Computed values

With DFT (PBEsol), we obtain for Sr₂ScNbO₆ (C2/m, monoclinic) (remark: doubtful) a harmonic average of the effective mass of holes over crystal directions of 2.200 m₀. Calculations on Tl₂ZnF₄ (I4/mmm, tetragonal) with r2SCAN meta-GGA yield a harmonic average of the effective mass of holes over crystal directions of 1.649 m₀. With r2SCAN meta-GGA, we obtain for BiSbTi₄O₁₁ (Cm, monoclinic) (remark: doubtful) a harmonic average of the effective mass of holes over crystal directions of 2.156 m₀. Calculations on Ba2MgCdZn2Se6 (C2/m) with WC (remark: doubtful) yield a harmonic average of the effective mass of holes over crystal directions of 0.909 m₀. Calculations on LiZrPdGa (F-43m, cubic) with TPSS yield a harmonic average of the effective mass of holes over crystal directions of 0.700 m₀. With mBEEF, we obtain for RhAlCl₆ (C2, monoclinic) (remark: doubtful) a harmonic average of the effective mass of holes over crystal directions of 2.991 m₀. Calculations on InGaAlP₃ (Cmc2₁, orthorhombic) with r2SCAN meta-GGA yield a harmonic average of the effective mass of holes over crystal directions of 0.349 m₀. Calculations on KLaSe₂ (R-3m, rhombohedral) (constrained to the RbLaSe₂ lattice) with WC yield a harmonic average of the effective mass of holes over crystal directions of 0.631 m₀. With r2SCAN meta-GGA, we obtain for LuYO₃ (P2₁/m, monoclinic) (remark: doubtful) a harmonic average of the effective mass of holes over crystal directions of 1.527 m₀. With r2SCAN+D3(BJ), we obtain for ordered InP₀.₂₅As₀.₂₅Sb₀.₅ (I-4, tetragonal) (remark: doubtful: the gap is so narrow that the bands may be inverted) a harmonic average of the effective mass of holes over crystal directions of 0.045 m₀. Calculations on CsHSe (P2₁/m, monoclinic) with DFT-LDA yield a harmonic average of the effective mass of holes over crystal directions of 0.913 m₀. Calculations on ordered Mg₀.₅Zn₀.₅S₀.₂₅Te₀.₇₅ (Pmm2, orthorhombic) with MS0 yield a harmonic average of the effective mass of holes over crystal directions of 0.503 m₀ and a formation energy referenced to the Pmm2 phases of Mg₄STe₃ and Zn₄STe₃ of 17.11 meV per atom. Calculations on Na₄AuI₂Cl (P2/m, monoclinic) with PBEsol+D3 (remark: doubtful) yield a harmonic average of the effective mass of holes over crystal directions of 0.627 m₀. Calculations on CoAg₃C₆As₆ (P-31m, trigonal) with r2SCAN meta-GGA (remark: doubtful) yield a harmonic average of the effective mass of holes over crystal directions of 1.437 m₀. Calculations on MgCaSe₂ (R3m, rhombohedral) with mBJ (remark: doubtful) yield a harmonic average of the effective mass of holes over crystal directions of 1.957 m₀. Calculations on BaAl2Ge2O8 (P-3) with r2SCAN meta-GGA (remark: doubtful) yield a harmonic average of the effective mass of holes over crystal directions of 6.502 m₀.